DFT results

According to LDA, Pb6STe4Se in Cm (remark: doubtful: it includes the strain energy of another functional's geometry) has an enthalpy of mixing ΔH$_{mix}$ from the C2/m end members Pb$_6$STe$_5$ and Pb$_6$SSe$_5$ of 5.080 meV atom⁻¹.